Crystal  Symmetry  Case  Method  Remark  Defect formation enthalpy ΔH_f [eV]
RuK₂F₂Cl₄  C2/m  Hᵢ× defect, 36-atom simulation cell, with respect to the elemental phases  N12  doubtful: it includes the strain energy of another functional's geometry  2.5
Al₂CuNi₂  R3m  V_{Al}× defect (next to 6 Al, 3 Cu and 3 Ni), 35-atom simulation cell, with respect to the elemental phases  DFT (PBEsol)  -  1.4
Rh3InPbS2  R-3m  neutral Pb vacancy, 28-atom cell, from the pure elements  r2SCAN meta-GGA  -  2.6
GaAg₁₄Ge  Amm2  V_{Ag}× defect (site 3 of 7), 32-atom simulation cell, with respect to the elemental phases  r2SCAN meta-GGA  -  0.7
SnZn₃Pt₄Ca₂  P4̄m2  V_{Zn}× defect (8-fold site), 30-atom simulation cell, with respect to the elemental phases  TM  doubtful: it includes the strain energy of another functional's geometry  1.4
ZnCd₅S₂Te₄  Pm  Znᵢ× defect, 24-atom simulation cell, with respect to the elemental phases  PET-OMAD-S (machine-learned potential)  -  1.7
PdSrP  P6̄m2  Hᵢ× defect, 24-atom simulation cell, with respect to the elemental phases  DFT (PBEsol)  -  0.1
SnAu₂Ca₅  Fmmm  V_{Sn}× defect, 32-atom simulation cell, with respect to the elemental phases  AM05  doubtful: it includes the strain energy of another functional's geometry  2.1
CoCs₂S₂F  P3̄m1  V_{S}× defect, 24-atom simulation cell, with respect to the elemental phases  r2SCAN meta-GGA  doubtful  2.0
Ti2Au  I4/mmm  neutral H interstitial, 27-atom cell, Ti-rich  rMS-RPBEl  doubtful: it includes the strain energy of another functional's geometry  -0.3
NiPt₆Fe₅  Cmmm  V_{Fe}× defect (site 1 of 3), 36-atom simulation cell, with respect to the elemental phases  DFT (PBEsol)  -  1.9
MoWS₂Te₂  Pm  S_{Te}× defect (site 4 of 4), 24-atom simulation cell, with respect to the elemental phases  rVV10  -  -1.5
ScSrAs  P4/nmm  Sc_{As}× defect, 48-atom simulation cell, with respect to the elemental phases  r2SCAN meta-GGA  -  5.4
Sn3Ge5  Cm  neutral Ge vacancy (site 2 of 5), 32-atom cell, Ge-rich  r2SCAN meta-GGA  -  1.6
NbTiCAs  P3̄m1  Nb_{As}× defect, 32-atom simulation cell, with respect to the elemental phases  r2SCAN+rVV10  -  4.2
Cs5Br3I2  C2/m  neutral I interstitial, 30-atom cell, from the pure elements  r2SCAN+D3(BJ)-ATM  doubtful: it includes the strain energy of another functional's geometry  0.3
PdPtTi₂  Cmmm  Pt_{Ti}× defect, 32-atom simulation cell, with respect to the elemental phases  r2SCAN meta-GGA  -  -0.4
Ag₃PdLa₄  Pmm2  Laᵢ× defect, 32-atom simulation cell, with respect to the elemental phases  PET-OMat-S (machine-learned potential)  -  1.5
Sn3Ge4Si5  P1  neutral Ge vacancy (site 4 of 4), 24-atom cell, from the pure elements  DFT (PBEsol)  -  1.5
Ga₇Te₁₀  R32  V_{Te}× defect (site 1 of 5), supercell of 34 atoms, under gallium-rich conditions  r2SCAN meta-GGA  -  2.3
Al₃N₂As  P3m1  Liᵢ× defect, 36-atom simulation cell, with respect to the elemental phases  r2SCAN+SOC  doubtful: it includes the strain energy of another functional's geometry  0.4
B₃NPAs  Cm  B_{As}× defect, 24-atom simulation cell, with respect to the elemental phases  MACE-MPA-0 (machine-learned potential)  doubtful: it relaxed to a cell whose proportions differ from the given one's by over 8%  0.5
Hf2TiNbSi8  C222  neutral Hf-on-Si antisite (next to 3 Hf, 1 Nb, 9 Si and 1 Ti), 36-atom cell, from the pure elements  PET-OMat-S (machine-learned potential)  -  0.9
InSe₂  -  V_{In}× defect in a sheet, supercell of 24 atoms, under indium-rich conditions  r2SCAN+D3(BJ)-ATM  -  4.1